Simulation summary

Pb4VO8B (P2_1/c) was studied in r2SCAN shifted to the HSE06 gap, where its direct absorption onset at α = 1 μm⁻¹ equals 4.10 eV, its calculated E_onset − Eg equals 0.10 eV, its direct absorption onset at α = 10 μm⁻¹ equals 4.21 eV, its absorption coefficient at 589 nm from direct transitions equals 0.00 per μm and its ideal solar cell efficiency for a 0.5 μm thick absorber with direct absorption only equals 0.0 %.